Computed values

orthorhombic Tl2CuCl3F (space group Cmmm)
functional: r2SCAN
me*[001]: 3.4 m_e
electron effective mass me* along the b direction: 17 m_e

orthorhombic SrSnSeS (space group Pmm2)
functional: HSE06
computed minimum vertical gap between the valence and conduction bands: 0.59 eV
computed band gap including spin-orbit coupling: 0.47 eV
computed lowest direct bandgap including spin-orbit interaction: 0.47 eV

SrY6OsBr12 (space group R-3)
functional: r2SCAN+rVV10
Y–Os nearest-neighbor distance: 2.67 Å
Y–Br nearest-neighbor distance: 2.90 Å
Sr–Br nearest-neighbor distance: 3.03 Å

orthorhombic La5IrSn2 (space group Pbam)
functional: r2SCAN
DOS at EF with SOC: 0.82 per eV per atom

hexagonal ScCoSn (space group P-62m)
functional: r2SCAN
heat of formation: -0.43 eV per atom

orthorhombic RbZnAlAs2 (space group Cmme)
functional: r2SCAN+SOC
valence-band spin splitting Δv: 0.00 meV
valence-band spin-splitting coefficient α: 0.00 eV Å
magnitude of the conduction-band spin splitting: 0.00 meV
conduction-band spin-splitting coefficient α: 0.00 eV Å

tetragonal CaCu9Zn2 (space group I41/amd)
functional: r2SCAN
ρλ product along the least favorable axis: 17.7 ×10⁻¹⁶ Ω m²

ZnMnHfS4 (space group Imma)
functional: r2SCAN
DOS at EF with SOC: 0.04 per eV per atom
SOC-corrected cohesive energy: 4.53 eV per atom